orthorhombic FeNTi<sub>3</sub> (space group Cmcm); r²SCAN; lattice parameter a 2.988 angstrom; unit-cell edge length b 10.39 angstrom; c lattice constant 8.076 angstrom; crystal density 5.654 g/cc; mean nearest-neighbor separation 2.163 angstrom; minimum nearest-neighbour distance 2.093 angstrom
trigonal Al<sub>3</sub>As<sub>6</sub>GaIn<sub>2</sub> (space group P31m); HSE12s; calculated maximum gap around the Fermi energy 1.694 eV; calculated E<sub>gap</sub> (HOMO-LUMO) 1.694 eV
AgSbS2 (space group P2/c), (001) surface, 10.8 Å film; MACE-MPA-0 (machine-learned potential); γ<sub>surf</sub> 0.10 J/m2
orthorhombic N<sub>5</sub>Nb<sub>7</sub>Ta (space group Amm2), H<sub>i</sub><sup>0</sup> center, 26-atom cell, from the pure elements; optPBE-vdW (remark: doubtful: it includes the strain energy of another functional's geometry); energy of formation -0.15 eV